Computed values

- SiH$_{2}$CH$_{3}$ on Si-terminated CoSi$_{2}$(111) with a preadsorbed CH$_{2}$CHCH$_{2}$ density of 6.3 × 10¹⁴ cm⁻², slab cell with a surface area of 1.12 nm²: rev-vdW-DF2 (remark: the surface itself rearranges; the layer rearranges into a higher form than its reference, and a lower one may exist; the search may have missed a lower arrangement of the layer) shortest Si_ads–Si_surf distance 2.27 angstrom, nearest-neighbour Si_ads–Co_surf distance 2.47 angstrom, nearest-neighbour H_ads–Co_surf distance 1.61 angstrom, r(C–H) within the adsorbate 1.10 angstrom, r(C–Si) within the adsorbate 1.89 angstrom, maximum Si–H bond distance in the adsorbate 1.68 angstrom
- amorphous ternary oxide containing gallium and zinc in a mole ratio of 5 to 1, Ga atom (neighbours O at 1.83, 1.88, 1.89 and 1.91 Å; nearest metal Ga at 3.00 Å; 2.52 Å from the defect) at an O vacancy (charge +2; the missing O was bonded to 3 Ga; nearest metals Ga at 2.2 Å, Ga at 2.5 Å, Ga at 2.6 Å, Ga at 3.1 Å and Zn at 3.1 Å): DFT (r2SCAN) (remark: such values missed their lab check; a learned potential made the glass) C_Q(⁷¹Ga) 58.9 MHz, EFG asymmetry parameter η 0.13
- a shorted capacitor of polar (Pca21) Hf0.5Zr0.5O2 (001) between W(110) electrodes, 8 cation planes thick, ordered alloy, bcc W strained to fit the film, abrupt single-domain model, polarization counted from cubic fluorite, with Mg in place of all the outermost cations and 1 O removed for each outermost cation at its top interface, polarized toward the top interface, planes counted from the interface that the polarization points away from: r2SCAN+rVV10 (remark: not checked against measurements; the film became distorted at an interface) average cation charge from Bader analysis in cation layer 1 2.46 e, average cation charge from Bader analysis in cation layer 2 2.67 e, average cation charge from Bader analysis in cation layer 3 2.67 e, average cation charge from Bader analysis in cation layer 4 2.67 e, average cation charge from Bader analysis in cation layer 5 2.67 e, average cation charge from Bader analysis in cation layer 6 2.67 e
- non-crystalline Ga$_{2}$O$_{3}$, O atom (bonded to 3 Ga; 2.06 Å from the defect) at interstitial H (charge +1; as a hydroxyl; nearest metals Ga at 2.4 Å, Ga at 2.4 Å, Ga at 2.8 Å, Ga at 3.0 Å and Ga at 3.3 Å): LAK on r2SCAN geometries (remark: such values missed their lab check; a learned potential made the glass) ¹⁷O quadrupolar coupling constant C_Q 5.14 MHz
- WSe2, recoiling Se atom, 2H polytype, bonded to 3 W, 150-atom cell at 0 K, at r2SCAN+rVV10's lattice, kicked about 3° off [0001], 47° from pointing at a bonded neighbour, on a line that passes 0.2 Å from the Se atom 3.3 Å ahead: r2SCAN molecular dynamics (remark: not checked against measurements; from the kinematics of one head-on collision with a free atom) kinematic threshold energy E$_{th}$ of incident Xe ions for any lasting lattice damage 43.7 eV, threshold electron energy for any lasting knock-on damage 819 keV
- gaseous P(OH)(OiPr)2, name: hydroxydiisopropoxyphosphine: ωB97M-V without VV10//ωB97X-D3(BJ) (remark: not checked against measurements) α$_{iso}$ (static, electronic) 17.0 Å^3
- the reaction Cu(hfac)2(g) + 7 N2O(g) → Cu(s) + 5/2 CF4(g) + 7/2 CO2(g) + 4 CO(g) + 7 N2(g) + 2 HF(g), hfac: hexafluoroacetylacetonate: r2SCAN+rVV10//rev-vdW-DF2 (remark: this method missed its lab check, putting depositions too far uphill) reaction energy (electronic) -15.46 eV, Gibbs free energy change at 200 °C for gaseous reactants and products each at 1 bar -24.31 eV, Gibbs free energy change at 300 °C for gaseous reactants and products each at 1 bar -25.99 eV, Gibbs free energy change at 400 °C for gaseous reactants and products each at 1 bar -27.66 eV
- reaction NiCp(NO)* → Ni(NO)* + (Cp)* on Si-terminated NiSi2(111) precovered with 5.2 CH3 per nm², slab cell with a surface area of 1.15 nm²: optB88-vdW//rev-vdW-DF2 (remark: the same calculation in rev-vdW-DF2 missed its lab check on clean surfaces' barriers) activation barrier relative to the adsorbed reactant 1.19 eV, transition-state level on the energy profile, with the gas-phase reactant as zero -0.03 eV, change in apparent activation energy relative to the clean surface, both measured from the gas phase 1.40 eV
- Pt$_{2}$Si [I4/mmm], freestanding 1.32-nm-thick (101)-oriented thin film, slab of 12 atomic planes cleaved to leave Pt 0.82 Å above the underlying Si plane on each face, conduction along [1-1-1] at 300 K: PBEsol on rescaled r2SCAN geometries (remark: not checked against measurements) G$_{ball}$/W (ΔE$_{F}$ = -0.2 eV) 6.39 G₀/nm, G$_{ball}$/W (ΔE$_{F}$ = -0.1 eV) 6.27 G₀/nm, G$_{ball}$/W (ΔE$_{F}$ = +0.1 eV) 9.60 G₀/nm, G$_{ball}$/W (ΔE$_{F}$ = +0.2 eV) 9.86 G₀/nm
- fluorinated m-HfO$_{2}$(-111) slab with 18.3 F atoms per nm² of surface, C atom (bonded to 2 H and 2 C; one of 2 alike) of intact adsorbed BuSH, adsorbed at a surface density of 0.76 × 10¹⁴ per cm²: r2SCAN+rVV10 (remark: the surface is metastable, as it has a lower form; a bond of the surface opens) length of the C–H bond 1.09 angstrom, shortest C-C bond distance 1.52 angstrom, max. C-C bond distance 1.53 angstrom, Δz above the uppermost heavy atom of the adsorbate-free surface 3.2 angstrom
- β-phase Si$_{3}$N$_{4}$(0001) at coverages of 6.0 NH$_{2}$ nm⁻² and 6.0 NH nm⁻², reaction Ta-N-H* + TaCl5 → Ta-N-TaCl4* + HCl (next cycle's ligand exchange; following N-H* + TaCl5 → N-TaCl4* + HCl and then N-TaCl4* + NH3 → N-TaCl3(NH2)* + HCl and then N-TaCl3(NH2)* + NH3 → N-TaCl2(NH2)2* + HCl and then N-TaCl2(NH2)2* + NH3 → N-TaCl(NH2)3* + HCl and then N-TaCl(NH2)3* + NH3 → N-Ta(NH2)4* + HCl; the grafted Ta is bonded to one NH of the surface), A$_{cell}$ = 1.50 nm²: HSE06-D3(BJ)//r2SCAN+rVV10 (remark: not checked against measurements) adsorption energy prior to reaction (negative values indicate binding) -2.20 eV, final-state energy with the by-product desorbed, referenced to the isolated reactants -1.17 eV, E(separated products) − E(separated reactants) at the best site found -1.30 eV, ΔE (separated reactants → adsorbed products, before desorption) -1.63 eV, ΔE for desorption of the volatile product 0.46 eV
- H interstitial near the o-Hf$_{0.5}$Zr$_{0.5}$O$_{2}$(100)/a-Al$_{2}$O$_{3}$ interface, d = 3.6 Å from interface 1 into a-Al$_{2}$O$_{3}$, bonding: 1 O (q = +1), 2 Al (q = -1): HISS (remark: one site in one model; includes a wider rearrangement of the stack; the same calculation in HSE06 missed its lab check) defect effective U parameter centered on charge state 0 -3.24 eV
- the reaction Si2H6* → 2 SiH3* on Rh(211) precovered with 5.6 Cl per nm², 1.07 nm² cell: harmonic transition-state theory on rev-vdW-DF2 (remark: this method missed its lab check on clean surfaces' barriers; an adsorbed state may be short-lived; only a state on top of the layer, and a chemisorbed one may have been missed; it may split as it lands; the path may rise further; only an estimate, as no saddle converged) log10(k$_{f}$/s⁻¹) at 200 °C 11.6, log10(k$_{f}$/s⁻¹) at 300 °C 11.4, log10(k$_{f}$/s⁻¹) at 400 °C 11.3
- a single Cu adatom on Al(111) with In in a quarter of its top layer: r2SCAN+rVV10 (remark: not checked against measurements; the adatom is metastable, as it's lower once it enters or rearranges the surface; the added element's arrangement is assumed) E$_{a}$ for exchange with a surface atom 0.392 eV
- InP [F-43m], ordered Si-for-P substitution (1 per 8 P sites), neutral In$_{8}$P$_{7}$Si supercell, space group F-43m, uniaxial tension along [111], all other stress components relaxed: DFT (r2SCAN) transverse strain ε_[1-10] under an applied tensile strain of 1% -0.3 %, transverse strain ε_[1-10] under an applied tensile strain of 2.5% -0.7 %, transverse strain ε_[1-10] under an applied tensile strain of 5% -1.3 %, transverse strain ε_[1-10] under an applied tensile strain of 7.5% -1.8 %, transverse strain ε_[1-10] under an applied tensile strain of 10% -2.2 %, transverse strain ε_[1-10] under an applied tensile strain of 12.5% -2.4 %
- amorphous ternary oxide containing indium and zinc in a mole ratio of 1 to 3, O atom (neighbours Zn at 1.96 Å (which has 4 O), Zn at 2.01 Å (4 O), Zn at 2.12 Å (5 O), In at 2.13 Å (5 O)), no defects, quench #7, broadening = 1 eV, energy calibrated to expt. ZnO peak: LAK with a full core hole on r2SCAN geometries (remark: not checked against measurements; a learned potential made the glass) O K-edge XAS peak cross-section (1st of 2 peaks) 1.10 Mb, peak absorption cross section at the oxygen K edge (2nd peak out of 2) 0.36 Mb
- ordered Hf$_{0.5}$Zr$_{0.5}$O$_{2}$ [Pc], V$_{O}$-Sr$_{Hf}$ associate, polar orthorhombic polymorph, (001) planes occupied alternately by hafnium and zirconium, defect of net charge 0 at the oxygen position 2.04 to 2.13 Å from 2 Hf and 2.17 Å from 1 Zr: DFT (r2SCAN) (remark: such values missed their lab check, which had only other elements) initial-state Hf 4f core-level binding energy shift relative to the pristine crystal for an atom 3.0 Å from the defect center 0.01 eV, initial-state Zr 3d core-level binding energy shift relative to the pristine crystal for an atom 3.0 Å from the defect center 0.03 eV, initial-state Zr 3d core-level binding energy shift relative to the pristine crystal for an atom 5.2 Å from the defect center 0.34 eV
- hexagonal La$_{2}$O$_{3}$ [P-3m1], Bi$_{La}$, μ$_{tot}$(q = +2) = 0 μB, μ$_{tot}$(q = +1) = 1 μB: hybrid DFT (HSE06) (remark: one charge is never the lowest (negative U)) ΔQ (+2/+1) 12.52 amu^½ Å, largest atomic displacement between the +2 and +1 charge states 1.16 angstrom
- a-SiO$_{2}$ with 4.1 surface OH sites per nm², band of the O-H stretch of hydrogen-bonded OH bonded to Si (the highest in wavenumber of 3 such; one mode per cell) at the reacting site after the step O-H* + SiMe3(OMe) → O-SiMe2(OMe)* + CH4, 1.5 nm² per periodic cell: r2SCAN+rVV10 (remark: such values missed their lab check in r2SCAN+rVV10; one small patch, and a learned potential made the glass; the product may have lower forms; rough for a hydrogen-bonded group) anharmonicity-corrected wavenumber (Morse model) 3238 cm^-1
- Ge4Se3S [P-1], N on S's site, an ordered alloy: DD-RSH-CAM (remark: a lower state may be missing; a further charge may be stable; this method missed its lab check) highest thermodynamically stable charge state 0.00 e, q$_{min}$ (lowest stable charge state) -1 e
- ZrSi2 [Cmcm], Mg migration by the vacancy mechanism, on Si's site, paired with a vacancy of Si, axes c < a < b, rich limits set by the pure elements or spontaneous vacancies, ignoring other compounds: RPBE on r2SCAN geometries (remark: the same calculation in r2SCAN missed its lab check; diffusion in real samples may be far faster) Zr-rich activation energy for diffusion via equilibrium vacancies 1.16 eV, Si-rich activation energy for diffusion via equilibrium vacancies 1.99 eV
- Ir(100) surface reaction Ir(cod)* + O* → Ir(cyclo[CCH$_{2}$CH$_{2}$CHCHCH$_{2}$CH$_{2}$CH])* + OH*, cod: 1,5-cyclooctadiene: optB88-vdW//rev-vdW-DF2 (remark: the same calculation in rev-vdW-DF2 missed its lab check) activation energy relative to the separately adsorbed reactants 0.90 eV
- substitutional Zn on an Hf site near the amorphous HfO$_{2}$/amorphous InGaZn$_{4}$O$_{7}$ interface, 2.5 Å deep in the a-HfO$_{2}$ layer measured from interface 1, bonded to 7 O: hybrid DFT (HSE06) (remark: one site in one model; a metastable level; involves a charge at which the stack's own anions bond to each other; not converged with the cell's size; this method missed its lab check; includes rebonding) ΔQ (+2/+1) 22.3 amu^½ Å
- the reaction Ru(PhEt)(chd)* → Ru(cyclo[CH2CHCHCHCHCH])(PhEt)* + H* on Ru(10-15) precovered with 1.2 PhEt per nm², 1.69 nm² cell, PhEt: ethylbenzene, chd: 1,3-cyclohexadiene: harmonic transition-state theory on rev-vdW-DF2 (remark: this method missed its lab check on clean surfaces' barriers; an adsorbate's ring lies on the surface, and has nearly left its metal; may be too fast, as any rise to the separated fragments isn't counted) log10(k$_{f}$/s⁻¹) at 200 °C 10.3, log10(k$_{f}$/s⁻¹) at 300 °C 10.8, log10(k$_{f}$/s⁻¹) at 400 °C 11.2
- SiO2 on Si(001) under 1.5% biaxial tension, Si atom (bonded to 2 O at 1.62 to 1.66 Å and 2 Si at 2.37 to 2.42 Å; 3.8 Å from the defect's centre; 2.1 Å into the Si from the interface) at a Si vacancy (charge -1; spin moment 1 μB; 2.1 Å into the Si from the interface) in a stack: r2SCAN ΔSCF on HSE06 geometries (remark: atoms' shifts narrowly missed their lab check; one small model of the interface; the mean of any spin-split line; atoms move off their sites; the frozen core made Si's shifts 12% too large in test molecules) Si 2p core-level binding-energy shift ΔE$_{B}$ from the average peak position inside the pristine silicon 1.25 eV
- monoclinic ZrO$_{2}$, Pb$_{Zr}$, q = -1, S = 1/2, approximately C1 symmetry: PBEsol on HSE06 geometries (remark: this charge is never the stable one) total net spin on oxygen atoms 0.64 electrons, total net spin on lead atoms 0.28 electrons, total net spin on zirconium atoms 0.07 electrons
- a shorted capacitor of polar (Pca21) Hf0.5Zr0.5O2 (001) between Ta-ended TaN(111) electrodes, 8 cation planes thick, ordered alloy, rock-salt TaN strained to fit the film, abrupt single-domain model, polarization counted from cubic fluorite, with 1/2 O removed and 1/2 F added for each outermost cation at its top interface, polarized toward the top interface, at the interface that the polarization points toward: r2SCAN+rVV10 (remark: not checked against measurements; an electrode reconstructed) d$_{int}$ (last cation plane of the film to first plane of the electrode) 2.58 angstrom, rumpling of the electrode's first atomic plane 0.54 angstrom, area-normalized Bader charge of the adjacent half-electrode -0.05 e/nm², average net charge on the film's outermost fluorine atoms from Bader analysis -0.81 e, average net charge on the film's outermost oxygen atoms from Bader analysis -1.33 e, signed distance from the film's outermost cation plane to its outermost fluorine atom (outward positive) 0.45 angstrom
- h-BN [P6$_{3}$/mmc], O$_{N}$-N$_{B}$ associate, at the measured lattice, charge -1, atom: B with 1 O at 1.37 Å and 2 N at 1.45 Å, 1.4 Å from the defect: DFT (r2SCAN) ground-state q$_{Bader}$(B) 2.27 e, Δq$_{Bader}$(B) relative to the pristine bulk 0.05 e
- GaN, Mn$_{Ga}$-Ca$_{Ga}$ associate, charge -1, spin 2, about Cs symmetry, nucleus: Ga with 4 N at 1.91 to 1.97 Å, 3.22 Å from the atom with the most spin, mean of 2 alike: hybrid DFT (HSE06) spin density integrated over the atom's Voronoi cell 0.013 electrons, s-orbital spin population in the atom's PAW sphere 0.005 electrons, p contribution to the site's PAW-sphere spin magnetisation 0.010 electrons
- thermal ALD of NiSi on Ni/Si-terminated NiSi(111) from Ni(iPr-dad)2, then Si2Cl6, then H2, doses: 10 Pa for 2 s then 100 Pa for 10 s then 100 Pa for 10 s, with 5 s purges, iPr-dad: 1,4-diisopropyl-1,4-diazabutadiene: a mean-field microkinetic model on optB88-vdW//rev-vdW-DF2 (worse than guessing on published processes) (remark: this model missed its lab check; growth from the precursor alone may be false; the model has no sink for the precursor's carbon, so any that stays limits growth; no growth of NiSi, with solid C favoured; that may be false, as this functional puts deposition too far uphill) net growth per cycle (GPC) of Ni at 300 °C 0.030 atoms/nm²
- Hf$_{0.5}$Zr$_{0.5}$O$_{2}$ in the tetragonal P42/nmc structure with Li replacing 6.25% of the cations, charge-balanced by vacancies on 4.69% of the O sites, zero stress, one Hf$_{15}$Zr$_{15}$Li$_{2}$O$_{61}$ special quasirandom structure (SQS): r2SCAN+rVV10 (remark: the tetragonal cell is distorted, and is tetragonal only on average; the cell is held, and may deform if free; nearer to cubic than to tetragonal) mean BEC of Li 1.16 e, mean BEC of Hf 5.24 e, mean BEC of Zr 5.35 e, mean BEC of O -2.64 e
- formation of Ti(SiHCl$_{2}$)Cl$_{3}$ from TiCl$_{4}$ and SiHCl via gas-phase insertion: ωB97X-D3(BJ) q$_{Hirshfeld}$(Ti) in the product 0.35 e, q$_{Hirshfeld}$(Si) in the product 0.22 e